MVS run on ordered ZnTe0.5Se0.5 (space group P-4m2) finished: directionally averaged hole effective mass (harmonic mean) = 0.354 m0
LDA run on C14H12Cl6Si2 (space group P-1) (remark: doubtful) finished: directionally averaged hole effective mass (harmonic mean) = 5.121 m0
mBJ run on HfSiO4 (space group Cmmm) finished: directionally averaged hole effective mass (harmonic mean) = 1.984 m0
PBEsol run on La2Zr2O7 (lanthanum zirconium oxide) (space group C2/m), +1.5% biaxial strain in the (001) plane finished: directionally averaged hole effective mass (harmonic mean) = 1.666 m0, strain energy = 3.638 meV per atom, mean in-plane stress (negative in compression) = 2.258 GPa